Simulation summary

- Ni$_{2}$Pt in Cmcm: DFT-r2SCAN intraband plasma frequency 5.79 eV, rms band velocity at the Fermi level 3.84 ×10⁵ m/s, ρ$_{0λ}$ product 7.13 ×10⁻¹⁶ Ω m², minimum plasma energy ħω_p 5.59 eV, plasma frequency along the direction where it is highest 6.13 eV, ρλ along the most favorable axis 6.31 ×10⁻¹⁶ Ω m²
- Cu$_{2}$Zn$_{2}$Ga in C2/m: DFT-r2SCAN intraband plasma frequency 8.44 eV, rms band velocity at the Fermi level 12.3 ×10⁵ m/s, ρ$_{0λ}$ product 8.94 ×10⁻¹⁶ Ω m², minimum plasma energy ħω_p 8.00 eV, plasma frequency along the direction where it is highest 8.96 eV, ρλ along the most favorable axis 7.85 ×10⁻¹⁶ Ω m²
- AuSb$_{4}$Te$_{7}$ in P$\bar{3}$m1: r2SCAN+rVV10 intraband plasma frequency 1.89 eV, rms band velocity at the Fermi level 3.88 ×10⁵ m/s, ρ$_{0λ}$ product 58.4 ×10⁻¹⁶ Ω m², minimum plasma energy ħω_p 1.08 eV, plasma frequency along the direction where it is highest 2.19 eV, ρλ along the most favorable axis 45.2 ×10⁻¹⁶ Ω m²
- VFe4Pd in F-43m: DFT-r2SCAN intraband plasma frequency 3.63 eV, rms band velocity at the Fermi level 3.54 ×10⁵ m/s, ρ$_{0λ}$ product 15.4 ×10⁻¹⁶ Ω m², spin polarization P of the electric current 34 %
- Ir2TaIn in P4/mmm: DFT-r2SCAN intraband plasma frequency 6.19 eV, rms band velocity at the Fermi level 6.87 ×10⁵ m/s, ρ$_{0λ}$ product 9.77 ×10⁻¹⁶ Ω m², minimum plasma energy ħω_p 5.85 eV, plasma frequency along the direction where it is highest 6.82 eV, ρλ along the most favorable axis 9.72 ×10⁻¹⁶ Ω m²
- Mn$_{2}$CrAl in P4/mmm: DFT-r2SCAN intraband plasma frequency 4.33 eV, rms band velocity at the Fermi level 3.76 ×10⁵ m/s, ρ$_{0λ}$ product 11.4 ×10⁻¹⁶ Ω m², minimum plasma energy ħω_p 3.62 eV, plasma frequency along the direction where it is highest 4.64 eV, ρλ along the most favorable axis 10.2 ×10⁻¹⁶ Ω m²
- HgGeSb2 in I-42d: r2SCAN+rVV10 intraband plasma frequency 0.46 eV, rms band velocity at the Fermi level 3.48 ×10⁵ m/s, ρ$_{0λ}$ product 884 ×10⁻¹⁶ Ω m², minimum plasma energy ħω_p 0.45 eV, plasma frequency along the direction where it is highest 0.46 eV, ρλ along the most favorable axis 865 ×10⁻¹⁶ Ω m²
- Ca$_{2}$Au$_{2}$Al$_{3}$ in C2/m: DFT-r2SCAN intraband plasma frequency 4.63 eV, rms band velocity at the Fermi level 5.79 ×10⁵ m/s, ρ$_{0λ}$ product 14.9 ×10⁻¹⁶ Ω m², minimum plasma energy ħω_p 3.88 eV, plasma frequency along the direction where it is highest 5.19 eV, ρλ along the most favorable axis 13.1 ×10⁻¹⁶ Ω m²
- BaAsTeO$_{6}$ in P312: DFT-r2SCAN intraband plasma frequency 1.20 eV, rms band velocity at the Fermi level 1.54 ×10⁵ m/s, ρ$_{0λ}$ product 65.9 ×10⁻¹⁶ Ω m², minimum plasma energy ħω_p 0.40 eV, plasma frequency along the direction where it is highest 1.45 eV, ρλ along the most favorable axis 46.0 ×10⁻¹⁶ Ω m²
- Sr$_{3}$Pt$_{2}$Ge$_{4}$ in C2/m: DFT-r2SCAN intraband plasma frequency 3.19 eV, rms band velocity at the Fermi level 4.94 ×10⁵ m/s, ρ$_{0λ}$ product 25.2 ×10⁻¹⁶ Ω m², minimum plasma energy ħω_p 2.05 eV, plasma frequency along the direction where it is highest 4.10 eV, ρλ along the most favorable axis 16.2 ×10⁻¹⁶ Ω m²
- BaCeBeSe4 in P21/m: r2SCAN+rVV10 intraband plasma frequency 2.81 eV, rms band velocity at the Fermi level 3.94 ×10⁵ m/s, ρ$_{0λ}$ product 51.3 ×10⁻¹⁶ Ω m², minimum plasma energy ħω_p 0.16 eV, plasma frequency along the direction where it is highest 4.86 eV, ρλ along the most favorable axis 17.3 ×10⁻¹⁶ Ω m²
- SrRh2GaSn in P4/nmm: DFT-r2SCAN intraband plasma frequency 3.75 eV, rms band velocity at the Fermi level 4.94 ×10⁵ m/s, ρ$_{0λ}$ product 18.0 ×10⁻¹⁶ Ω m², minimum plasma energy ħω_p 3.09 eV, plasma frequency along the direction where it is highest 4.04 eV, ρλ along the most favorable axis 15.4 ×10⁻¹⁶ Ω m²